Relaxed structures from a DFT study of gaseous Sc(NH2)(OiPr)2; name: amidodiisopropoxoscandium

They can include metastable forms and fragments. An ion may have rearranged or come apart. Learned potentials proposed many of the starting structures.

The neutral form of Sc(NH2)(OiPr)2 (6 C, 16 H, 1 N, 2 O and 1 Sc atoms, singlet), relaxed in ωB97X-D3(BJ):
26
pbc="F F F"
Sc -0.296 -1.119 -1.434
N -0.471 -2.391 -2.972
H -0.632 -3.389 -2.911
H -0.413 -2.156 -3.956
C 1.559 2.286 -0.869
C 0.237 2.071 -1.603
C -0.94 2.687 -0.848
O 0.015 0.697 -1.794
H 1.779 3.359 -0.746
H 2.388 1.825 -1.429
H 1.516 1.824 0.132
H 0.306 2.552 -2.598
H -0.81 3.774 -0.722
H -1.88 2.513 -1.394
H -1.029 2.23 0.152
C -0.859 -0.486 2.295
C -0.473 -1.847 1.718
C 0.881 -2.323 2.238
O -0.45 -1.785 0.315
H -1.833 -0.161 1.897
H -0.93 -0.521 3.395
H -0.104 0.269 2.02
H -1.241 -2.586 2.018
H 0.873 -2.426 3.336
H 1.14 -3.298 1.799
H 1.667 -1.599 1.964

The cation of Sc(NH2)(OiPr)2 (6 C, 16 H, 1 N, 2 O and 1 Sc atoms, charge +1, doublet), relaxed in ωB97X-D3(BJ):
26
pbc="F F F"
Sc 0.374 -1.217 -1.399
N -1.032 -2.206 -2.944
H -1.568 -3.07 -2.818
H -1.308 -1.804 -3.846
C 1.573 2.351 -0.578
C 0.483 1.976 -1.573
C -0.904 2.422 -1.134
O 0.482 0.556 -1.755
H 1.626 3.443 -0.459
H 2.557 1.997 -0.921
H 1.36 1.909 0.41
H 0.718 2.416 -2.557
H -0.942 3.517 -1.031
H -1.665 2.123 -1.872
H -1.16 1.977 -0.158
C -0.937 -0.544 2.075
C -0.292 -1.86 1.664
C 0.995 -2.156 2.42
O -0.015 -1.831 0.26
H -1.854 -0.356 1.494
H -1.207 -0.562 3.141
H -0.237 0.293 1.913
H -1.008 -2.686 1.822
H 0.796 -2.239 3.499
H 1.44 -3.104 2.081
H 1.726 -1.345 2.269

The anion of Sc(NH2)(OiPr)2 (6 C, 16 H, 1 N, 2 O and 1 Sc atoms, charge -1, doublet), relaxed in ωB97X-D3(BJ):
26
pbc="F F F"
Sc 0.324 -1.295 -1.516
N -1.042 -2.055 -2.84
H -1.571 -2.912 -2.724
H -1.266 -1.68 -3.753
C 1.499 2.498 -0.604
C 0.432 1.983 -1.577
C -0.972 2.415 -1.137
O 0.502 0.608 -1.698
H 1.49 3.601 -0.534
H 2.497 2.171 -0.937
H 1.322 2.079 0.4
H 0.631 2.452 -2.568
H -1.066 3.515 -1.089
H -1.722 2.025 -1.843
H -1.195 1.998 -0.141
C -0.629 -0.463 2.064
C -0.298 -1.894 1.621
C 0.875 -2.464 2.425
O -0.026 -1.937 0.265
H -1.481 -0.078 1.482
H -0.883 -0.414 3.138
H 0.235 0.195 1.873
H -1.19 -2.525 1.84
H 0.655 -2.486 3.507
H 1.1 -3.488 2.087
H 1.776 -1.85 2.257

The neutral form of Sc(NH2)(OiPr) (3 C, 9 H, 1 N, 1 O and 1 Sc atoms, doublet), relaxed in ωB97X-D3(BJ):
15
pbc="F F F"
Sc 1.091 -0.904 2.051
N 2.831 -1.276 1.188
H 3.656 -1.615 1.673
H 3.08 -1.172 0.212
C -0.903 -0.593 -1.222
C -1.168 0.21 0.048
C -0.927 1.704 -0.153
O -0.357 -0.267 1.095
H -1.562 -0.268 -2.043
H -1.074 -1.666 -1.042
H 0.144 -0.459 -1.544
H -2.224 0.061 0.346
H -1.589 2.11 -0.935
H -1.114 2.253 0.782
H 0.118 1.881 -0.456

The cation of Sc(NH2)(OiPr) (3 C, 9 H, 1 N, 1 O and 1 Sc atoms, charge +1, singlet), relaxed in ωB97X-D3(BJ):
15
pbc="F F F"
Sc 1.438 -0.901 1.887
N 2.73 -1.499 0.604
H 3.657 -1.887 0.756
H 2.572 -1.473 -0.398
C -0.63 -0.273 -1.232
C -1.047 0.141 0.169
C -1.24 1.639 0.332
O -0.037 -0.3 1.104
H -1.41 0.006 -1.956
H -0.484 -1.363 -1.297
H 0.303 0.236 -1.526
H -1.969 -0.389 0.46
H -2.046 1.987 -0.331
H -1.517 1.893 1.366
H -0.319 2.182 0.062

The anion of Sc(NH2)(OiPr) (3 C, 9 H, 1 N, 1 O and 1 Sc atoms, charge -1, singlet), relaxed in ωB97X-D3(BJ):
15
pbc="F F F"
Sc 1.457 -0.434 1.985
N 2.833 -1.672 1.207
H 3.646 -1.896 1.777
H 2.928 -2.16 0.326
C -0.637 -0.401 -1.269
C -1.056 0.262 0.048
C -1.333 1.756 -0.141
O -0.085 0.07 1.021
H -1.416 -0.291 -2.045
H -0.449 -1.474 -1.107
H 0.297 0.056 -1.637
H -2.002 -0.217 0.382
H -2.141 1.927 -0.875
H -1.623 2.208 0.82
H -0.42 2.265 -0.492
